Computed values

## Pd₇Ir in Fm-3m
optB86b-vdW results
volume: 15 Å³/atom

## Y₂RbCsSe₄ in P-6m2
DFT-PBEsol results
formation energy: -1.8 eV/atom

## Cd₄PbS₃Se₂ in C2/m
PET-OMat-S (machine-learned potential) results
shear modulus (Hill average): 27.22 GPa
Young's modulus (Hill average): 70.43 GPa
Poisson's ratio (Hill average): 0.294
longitudinal speed of sound in a polycrystal: 3.785 km/s
transverse speed of sound in a polycrystal: 2.045 km/s
elastic Debye temperature: 238.1 K

## BaCu2GeS3Se in P1
AM05 results
remark: doubtful: it includes the strain energy of another functional's geometry
formation energy: -0.7 eV/atom

## AlHg₂CuTe₄ in I-42m
DFT-HSE06 results
volume: 31 Å³/atom

## rhombohedral Ca₃SiO₅, -0.5% uniaxial deformation along [0001]
DFT-r2SCAN results
lowest optical phonon at the zone centre (negative if imaginary): 66.37 cm⁻¹
mean electronic relative permittivity: 3.040
long-wavelength refractive index (mean over directions): 1.744
birefringence (extraordinary less ordinary index): 0.001
experiment: unstrained Ca3SiO5 (hatrurite, R3m): size of the birefringence 0.006 (at 589 nm, approximate value, natural mineral); unstrained Ca3SiO5 (hexagonal, R3m): refractive index 1.716 (at 589 nm, along c)

## TlK₂AsCl₆ in R3, +1.6% (11-20) biaxial strain
MACE-MPA-0 (machine-learned potential) results
energy relative to the unstrained cell: 0.855 meV/atom
mean in-plane stress, positive in tension: 0.250 GPa

## Ir₄Sb₃AsSe₄ in R3
N12 results
mean electronic relative permittivity: 18.20
long-wavelength refractive index (mean over directions): 4.266

## SnFeSi in I4/mmm
DFT-HSE06 results
net magnetic moment: 0.7 μB/atom

## zircon VLuO₄
DFT-r2SCAN results
lowest optical phonon at the zone centre (negative if imaginary): 97.09 cm⁻¹

## Mg₅SSe₄ in R3m
DD-RSH-CAM results
computed band gap: 4.5 eV

## AlPtSr₂ in R3m
DFT-HSE06 results
elastic constant C13: 12.31 GPa
elastic constant C33: 28.09 GPa
elastic constant C44: 4.17 GPa
Poisson's ratio (Hill average): 0.387
longitudinal speed of sound in a polycrystal: 2.621 km/s
transverse speed of sound in a polycrystal: 1.127 km/s

## Zn₂Pt₂Rh₂NbTa in C222
SevenNet-l3i5 (machine-learned potential) results
shear modulus (Hill average): 51.02 GPa
Young's modulus (Hill average): 141.2 GPa
Poisson's ratio (Hill average): 0.383
longitudinal speed of sound in a polycrystal: 4.469 km/s
transverse speed of sound in a polycrystal: 1.944 km/s
elastic Debye temperature: 262.8 K

## Ruddlesden-Popper Sr2TiO4 in I4/mmm, +2.25% shear strain between [001] and [110]
HSE06+BSE results
binding energy of the lowest direct exciton: 0.495 eV
refractive index at 589 nm with excitons: 2.247

## Be₂Si₂P₃As in C2
PET-OMat-S (machine-learned potential) results
shear modulus (Hill average): 64.05 GPa
Young's modulus (Hill average): 154.5 GPa
Poisson's ratio (Hill average): 0.206
longitudinal speed of sound in a polycrystal: 7.750 km/s
transverse speed of sound in a polycrystal: 4.715 km/s
elastic Debye temperature: 598.0 K

## Ga₄N₃Sb in Pm
DFT-r2SCAN results
density of states within about 0.2 eV of the Fermi level: 0.172 states/eV per atom

## Au3In in Pm-3m
DFT (LDA) results
lowest optical phonon at the zone centre (negative if imaginary): 69.02 cm⁻¹

## L21 Ni₂MgSb
DFT-r2SCAN results
lattice constant a: 6.111 Å
density: 7.669 g/cm³
mean distance to the nearest neighbour: 2.646 Å
shortest distance from Ni to its first shell of neighbours: 2.646 Å
longest distance from Ni to its first shell of neighbours: 2.646 Å
experiment: a = 6.05 Å (L2_1)

## Zn₂CaSi₂ in I4/mmm
r2SCAN-L results
density of states within about 0.4 eV of the Fermi level: 0.199 states/eV per atom

## RuYNaH₆ in F-43m, -1.6% (111) biaxial strain
vdW-DF3-opt2 results
computed band gap: 2.5 eV

## Sc₄PSe₃ in Pm-3m, -1% (111) biaxial strain
DFT-r2SCAN results
remark: doubtful
density of states within about 0.2 eV of the Fermi level: 0.470 states/eV per atom

## Au₃Na₂KSbP in R3m, (0001) in-plane biaxial strain of +1.6%, no out-of-plane cell relaxation
rev-vdW-DF2 results
computed band gap: 0.3 eV

## Al7P5As2 in R3m
SevenNet-l3i5+D3(BJ) (machine-learned potential) results
remark: without LO-TO splitting
highest zone-center phonon frequency: 449 cm-1

## VCrB4 in Pmmm
DFT-r2SCAN results
density of states within about 0.4 eV of the Fermi level: 0.360 states/eV per atom
spin polarisation near the Fermi level: 4.40 %
highest zone-centre vibration of the computed cell: 936.0 cm⁻¹
largest spin moment on one atom: 1.988 μB
energy of mixing from VB2 and CrB2 in the P6/mmm structure: 1.142 meV/atom

## WHf₃CN₃ in Amm2
DFT-r2SCAN results
density of states within about 0.2 eV of the Fermi level: 0.293 states/eV per atom

## V₂CaO₆ in C2/m
DFT-r2SCAN results
static dielectric constant: 11
experiment: static permittivity 10.2 (ceramic, microwave frequency)

## Sn2Zn3Te5 in I-4m2
B3PW91 results
computed smallest direct gap: 1.514 eV

## anatase TiO₂, +0.8% uniaxial deformation along [001]
DFT-r2SCAN results
mean transverse strain: -0.234 %

## CsKF2 in R-3m
PBEsol+D3(BJ) results
computed band gap: 6.0 eV

## ZnPdRhHf in I-4m2
mBEEF results
volume: 15 Å³/atom

## Ga₂CuAuTe₄ in I-42m
DFT-HSE06 results
volume: 29 Å³/atom

## AgAuZrMg in F-43m
mBEEF results
formation energy: -0.5 eV/atom